Compound  Case  Theory  Remark  EA [eV]
InS  two-dimensional crystal  HSE  -  4.16
GaS  sheet, two layers, parallel, S over S  PBE+D3(BJ)  -  3.86
MoSeTe  two-dimensional crystal  PBE+D3(BJ)  doubtful  3.38
GeBrI  sheet  rev-vdW-DF2  doubtful  4.28
SnSe2  two-dimensional crystal  PBE+D3  -  4.99
SnSSe  two-dimensional crystal  rev-vdW-DF2  doubtful  5.63
MoTe2  two-dimensional crystal, two monolayers in the same orientation, tellurium above tellurium  rev-vdW-DF2  -  4.01
BiSbTe3  two-dimensional crystal, two monolayers stacked with a 180° twist, tellurium above deeper-lying tellurium  PBE+D3(BJ)  doubtful  4.21
BeSiCS  sheet, two layers, parallel, S over Be  PBEsol+D3(BJ)  doubtful  4.49
HfSSe  two-dimensional crystal  rSCAN  doubtful  5.08
SbGaSe2S  two-dimensional crystal, bilayer, parallel stacking, Se over S  PBE+D3(BJ)  doubtful  4.85
Bi2S3  two-dimensional crystal, bilayer, 0° twist, S over deeper-lying S  LDA  -  5.64
Ge2Sb2S5  two-dimensional crystal, 180°-twisted bilayer, S-on-S stacking  LDA  -  5.15
WTe2  sheet, two layers, turned 180°, Te over a hollow  r²SCAN  -  3.64
BiSbSeTe2  two-dimensional crystal, bilayer, parallel stacking, Te over Sb  LDA  -  4.69
BiSbSTe2  two-dimensional crystal, two monolayers stacked with a 180° twist, tellurium above antimony  PBE+D3(BJ)  doubtful  4.37